Calculated properties

Within r²SCAN, Ag3AuZn (C2/m) is found to have a states at the Fermi level per eV per atom of its element (Ag 4d) of 0.039, a states at the Fermi level per eV per atom of its element (Au 5d) of 0.063 and a states at the Fermi level per eV per atom of its element (Zn 3d) of 0.005.